| compound | space group | case | method | conduction band minimum below the vacuum level [eV] |
|---|---|---|---|---|
| (112̄0) trigonal AsO₆PbSb surface | P312, trigonal | 7.8 Å thick film | vdW-DF | 4.8 |
| tetragonal CdMoO₆Te | P4̄2₁m, tetragonal | nanosheet, 2-layer stack | DFT-PBE | 4.8 |
| WS₂ (tungsten(IV) sulfide) | - | nanosheet | DFT (LDA) | 4.1 |
| (101̄0) 2H-carborundum surface | - | 13.3-Å-thick slab passivated with hydrogen | DFT-r2SCAN | 2.1 |